Calculated properties

## cubic K2LaRuO6 (potassium lanthanum ruthenium oxide) (Fm-3m)
MACE-MPA-0 (machine-learned potential) results
aggregate compressional wave velocity V_P: 5.700 km s⁻¹
S-wave velocity of the polycrystalline material: 2.736 km s⁻¹
Θ_D (elastic): 365.4 K

## cubic Ba2UCrO6 (barium uranium chromium oxide) (Fm-3m)
PBEsol+SOC results
total magnetic moment per atom: 0.38 μB/atom

## tetragonal Mn-Cu-Hg compound MnCu4Hg5 (P4/mmm), -1.2% (001) biaxial strain
DFT (r2SCAN) results
V/N: 16.6 Å³/atom

## trigonal Hf3SSe3Te2 (P3m1)
HSE06+D3(BJ) results
remark: doubtful: it includes the strain energy of another functional's geometry
formation energy per atom: -1.38 eV atom⁻¹